Crystal & Symmetry & Case & Method & Remark & Result \\
\hline
Pb2ZrTiO6 & R3m & C on Pb's site, on the 3a site with 9 O neighbours at a mean 2.77 Å & r²SCAN & this charge state isn't settled & Bader charge on C for defect charge state q = +2 2.32 e; Bader charge on C for defect charge state q = 0 1.14 e; Bader charge on C for defect charge state q = -3 -0.29 e; Bader charge on C for defect charge state q = -4 -0.66 e \\
alpha-As$_2$Se$_3$ & - & C on the Se site, 4e Wyckoff site, 2 As neighbours, mean distance 2.41 Å & r2SCAN+rVV10 & - & Bader charge on C for defect charge state q = 0 -0.99 e; Bader charge on C for defect charge state q = -2 -1.30 e \\
ZB AsIn & - & C interstitial defect & r2SCAN+rVV10 & - & Bader charge on C for defect charge state q = +1 -1.12 e \\
rhombohedral FOY & - & C on the F site & r²SCAN & - & Bader charge on C for defect charge state q = +5 2.29 e; Bader charge on C for defect charge state q = +3 1.04 e; Bader charge on C for defect charge state q = +1 -0.18 e; Bader charge on C for defect charge state q = -1 -1.28 e; Bader charge on C for defect charge state q = -2 -1.72 e; Bader charge on C for defect charge state q = -3 -2.10 e \\
cubic O$_3$Y$_2$ & Ia-3 & C on the Y site, 24d Wyckoff site with 6 oxygen neighbors, average site–O distance 2.28 Å & r²SCAN & - & Bader charge on C for defect charge state q = +1 2.31 e; Bader charge on C for defect charge state q = -1 1.11 e; Bader charge on C for defect charge state q = -2 0.46 e; Bader charge on C for defect charge state q = -3 -0.16 e \\
rutile F$_2$Mg & - & C on the F site & r²SCAN & this charge state isn't settled & Bader charge on C for defect charge state q = -2 -2.22 e \\
HfO$_4$Zr & Cmmm & C on the Zr site & r²SCAN & - & Bader charge on C for defect charge state q = +4 2.33 e; Bader charge on C for defect charge state q = 0 2.33 e; Bader charge on C for defect charge state q = -2 1.23 e \\
carbon substituted for oxygen in a stack of orthorhombic Hf$_{0.5}$Zr$_{0.5}$O$_2$ sandwiched between tungsten (001) electrodes & - & at interface 1 in the electrode's terminating plane, bound to 2 Hf + 1 W, defect density 7.5×10¹³ per cm² & GGA-PBEsol & one site in one model; the defect moves or rebonds away from this site & Bader charge on C -1.65 e \\
α-quartz O$_2$Si & P3$_2$21 & C on the Si site & r²SCAN & - & Bader charge on C for defect charge state q = 0 2.33 e; Bader charge on C for defect charge state q = -2 1.10 e \\
Al$_7$N$_8$Sc & Cm & C on the N site, ordered alloy, site 4b, coordination 3 Al + 1 Sc, mean host bond length 1.91 Å & r²SCAN & - & Bader charge on C for defect charge state q = +5 0.41 e; Bader charge on C for defect charge state q = +4 -0.22 e; Bader charge on C for defect charge state q = +3 -0.80 e; Bader charge on C for defect charge state q = 0 -2.29 e; Bader charge on C for defect charge state q = -1 -2.81 e \\
alpha-AlF$_3$ & - & C on the F site & r²SCAN & - & Bader charge on C for defect charge state q = +3 1.34 e; Bader charge on C for defect charge state q = +2 0.58 e; Bader charge on C for defect charge state q = +1 -0.14 e; Bader charge on C for defect charge state q = 0 -0.80 e; Bader charge on C for defect charge state q = -1 -1.51 e; Bader charge on C for defect charge state q = -2 -2.24 e \\
YAl3N4 & Cm & interstitial C, an ordered alloy & r²SCAN & - & Bader charge on C for defect charge state q = +4 1.60 e; Bader charge on C for defect charge state q = +2 0.46 e; Bader charge on C for defect charge state q = +1 -0.15 e; Bader charge on C for defect charge state q = 0 -0.80 e; Bader charge on C for defect charge state q = -1 -1.43 e; Bader charge on C for defect charge state q = -2 -1.87 e \\